Within r²SCAN, hexagonal La$_{3}$Mg$_{3}$AuIn$_{2}$ (P$\bar{6}$2m) is found to have an elastic constant (C11) of 70.3 GPa, an elastic constant (C12) of 32.1 GPa, an elastic constant (C13) of 47.2 GPa, an elastic constant (C33) of 75.3 GPa and an elastic constant (C44) of 39.5 GPa.

rhombohedral La$_{5}$Y$_{3}$Sb$_{8}$ (R$\bar{3}$m) was studied in r²SCAN+rVV10, where its elastic constant (C11) equals 104 GPa, its elastic constant (C12) equals 30.7 GPa, its elastic constant (C13) equals 44.4 GPa, its elastic constant (C33) equals 90.7 GPa, its elastic constant (C44) equals 50.5 GPa and its elastic constant (C14) equals -19.4 GPa.

GaTeSe2 (Pm) was studied in r²SCAN+rVV10, where its elastic constant (C46) equals 0.2 GPa.

Within r²SCAN, HfGeSi (Cmcm) is found to have an elastic constant (C11) of 243 GPa, an elastic constant (C12) of 75.6 GPa, an elastic constant (C13) of 87.7 GPa, an elastic constant (C22) of 171 GPa, an elastic constant (C23) of 79.3 GPa and an elastic constant (C33) of 274 GPa.

Within r²SCAN, monoclinic Mg$_{3}$Hf$_{2}$NbN$_{6}$ (C2/m) is found to have an elastic constant (C11) of 345 GPa, an elastic constant (C12) of 112 GPa, an elastic constant (C13) of 135 GPa, an elastic constant (C22) of 470 GPa, an elastic constant (C23) of 72.8 GPa and an elastic constant (C33) of 403 GPa.

Within r²SCAN, Y2PtAu3Ga4 (P-4m2) is found to have an elastic constant (C11) of 144 GPa, an elastic constant (C12) of 81.1 GPa, an elastic constant (C13) of 112 GPa, an elastic constant (C33) of 147 GPa, an elastic constant (C44) of 37.5 GPa and an elastic constant (C66) of 23.9 GPa.

Within r²SCAN, Er5Au2Bi (I4/mcm) is found to have an elastic constant (C11) of 103 GPa, an elastic constant (C12) of 54.1 GPa, an elastic constant (C13) of 54.9 GPa, an elastic constant (C33) of 93.9 GPa, an elastic constant (C44) of 42.8 GPa and an elastic constant (C66) of 17.0 GPa.

hexagonal Nb$_{4}$AlC$_{2}$S (P$\bar{6}$m2) was studied in r²SCAN, where its elastic constant (C11) equals 330 GPa, its elastic constant (C12) equals 81.6 GPa, its elastic constant (C13) equals 143 GPa, its elastic constant (C33) equals 308 GPa and its elastic constant (C44) equals 141 GPa.

Within r²SCAN, trigonal MgZnPdF$_{6}$ (P$\bar{3}$1c) is found to have an elastic constant (C11) of 162 GPa, an elastic constant (C12) of 87.1 GPa, an elastic constant (C13) of 78.7 GPa, an elastic constant (C33) of 103 GPa, an elastic constant (C44) of 50.9 GPa and an elastic constant (C15) of 11.8 GPa.

Within r²SCAN+rVV10, Sn4Sb3 (R-3m) is found to have an elastic constant (C11) of 90.6 GPa, an elastic constant (C12) of 27.4 GPa, an elastic constant (C13) of 32.1 GPa, an elastic constant (C33) of 72.7 GPa, an elastic constant (C44) of 36.7 GPa and an elastic constant (C14) of 12.0 GPa.

Within r²SCAN, triclinic AgMg$_{2}$WO$_{6}$ (P1) is found to have an elastic constant (C45) of 1.0 GPa, an elastic constant (C46) of 9.5 GPa and an elastic constant (C56) of -3.5 GPa.

tetragonal CaNi$_{4}$Ir$_{2}$ (I4/mmm) was studied in r²SCAN, where its elastic constant (C11) equals 265 GPa, its elastic constant (C12) equals 141 GPa, its elastic constant (C13) equals 119 GPa, its elastic constant (C33) equals 386 GPa, its elastic constant (C44) equals 73.7 GPa and its elastic constant (C66) equals 106 GPa.